{"compound": "rhombohedral tungsten disulphide", "system": "sulfur-on-tungsten antisite defect (S_W), defect formation energy minimized over growth conditions", "method": "r2SCAN+rVV10 with HSE06 band edges", "formation energy at the VBM for charge state +1 [eV]": 3.52, "formation energy at the VBM for charge state 0 [eV]": 3.28, "formation energy at the VBM for charge state -1 [eV]": 4.03, "formation energy at the VBM for charge state -2 [eV]": 5.33, "formation energy at the VBM for charge state -3 [eV]": 7.61}
{"compound": "Gd0.625Y0.375AlO3", "space_group": "Pnma", "system": "random alloy", "method": "r²SCAN", "volume per atom [Å³/atom]": 10.3}
{"compound": "CuMg6ZnO8(101) slab", "space_group": "P4/mmm, tetragonal", "system": "terminated by half a layer of Mg2O2 over MgZnO2", "method": "r²SCAN", "WF [eV]": 4.13}
{"compound": "B1 scandium mononitride", "system": "magnesium on the scandium site (Mg_Sc)", "method": "DD-RSH-CAM", "(0/−1) thermodynamic transition level above the valence band edge [eV]": 0.00, "(0/−1) thermodynamic transition level below the conduction band edge [eV]": 0.95}
{"compound": "Ti2Ni2GaSb", "space_group": "I-42d", "system": "(001) surface, ending in half a plane of Ni over Ti, from the bulk band edges", "method": "r²SCAN", "electron affinity (EA) [eV]": 3.85}
{"compound": "DyMo6S8 Chevrel phase(01-12) slab", "system": "terminated by S over half a layer of S and Mo", "method": "r²SCAN", "isotropic surface stress f (tensile positive) [N/m]": 1.0}
{"compound": "InAlO3", "space_group": "P63/mmc, hexagonal", "system": "missing aluminum atom (v_Al)", "method": "r2SCAN with HSE06 band edges", "remark": "further charges may be stable", "0–0 transition energy for electron capture starting from charge state 0 [eV]": 2.35, "structural relaxation energy after a defect of charge 0 captures an electron [eV]": 0.49, "⟨ħω⟩ (e⁻ capture, initial q = 0) [meV]": 71, "lower bound on the Huang–Rhys factor S for electron capture in charge state 0": 6.9, "classical barrier for electron capture by multiphonon emission at a center of charge 0 [eV]": 1.77, "PL band maximum ħω_max for radiative capture of a CBM electron in charge state 0 [eV]": 1.86}
{"compound": "CdGa4P4S", "space_group": "R3m, rhombohedral", "system": "silicon on the gallium site (Si_Ga), under growth conditions most conducive to the defect, on the 3a site at (0, 0, 0.4)", "method": "r2SCAN with HSE06 band edges", "formation energy at the VBM for charge state +1 [eV]": -1.09, "formation energy at the VBM for charge state 0 [eV]": 1.25, "formation energy at the VBM for charge state -1 [eV]": 3.71}